{"compound": "Co2 Fe1 Ni3 Pt6", "space_group": "C2/m", "method": "PBEsol", "energy of mixing from FePt2Ni and CoPt2Ni in the P4/mmm structure [meV/atom]": 3.671, "Poisson's ratio (Hill average)": 0.304, "longitudinal speed of sound in a polycrystal [km/s]": 4.964, "transverse speed of sound in a polycrystal [km/s]": 2.633, "elastic Debye temperature [K]": 372.4}